Calculated properties

crystal & system & functional & remark & activation barrier (from the adsorbed state) [eV] & overall barrier (largest rise from any state to a later one, desorption included) [eV] \\
\hline
α-cristobalite SiO₂(101) surface with 4.9 single silanol groups/nm² & reaction O-AlCl2* + OH → O-AlCl(OH)* + Cl (ligand's substitution by a radical; following O-H* + AlCl3 → O-AlCl2* + HCl; the grafted Al is bonded to one O and one OH of the surface), 1.63 nm² cell & RPBE//r²SCAN+rVV10 & not checked against measurements; an electron probably moves on adsorption; the surface has already gained unpaired spins & 0.36 & 0.36 \\